Computed values

When an O atom (bonded to 2 In and 1 Ga; 3.39 Å from the defect) at an O vacancy holding one H (charge -1; as H on metal; the missing O was bonded to 2 In and 1 Ga; nearest metals Ga at 1.7 Å, In at 2.6 Å, Ga at 3.2 Å, Zn at 3.3 Å and In at 3.5 Å) in InGaZnO4 in a low-density amorphous state at 4.75 g/cm³ is calculated with r²SCAN (remark: not checked against measurements; a learned potential made the glass; it may ionize in a larger cell; metals trap two of the electrons, and in HSE06 such forms are almost never as stable as charge +1; without the cell's charged background, about 0.2 eV higher per unit of positive charge; with the core hole its sign may differ), the initial-state O 1s binding-energy shift (relative to its element's mean in the defect-free film) is -0.30 eV and the initial-state O 1s binding-energy shift (relative to the same atom without the defect) is -0.74 eV.